DFT results

HSE06 gives a C interstitial in silicon (charge -1, spin 1/2, about Cs symmetry, nucleus: C with 3 Si at 1.76 to 1.81 Å, part of the defect, 1.76 Å from the atom with the most spin) a net spin on the atom (in its Voronoi cell) of 0.014 electrons, a net s spin on the atom (in its PAW sphere) of 0.001 electrons and a net p spin on the atom (in its PAW sphere) of 0.005 electrons.
r2SCAN on HSE06 geometries gives a C interstitial next to an O interstitial in 4H-silicon carbide (P63mc) (4H polytype, charge +1, spin 1/2, about Cs symmetry, nucleus: Si with 3 C at 1.72 to 1.79 Å and 1 O at 1.74 Å, 1.72 Å from the atom with the most spin) a net spin on the atom (in its Voronoi cell) of 0.011 electrons.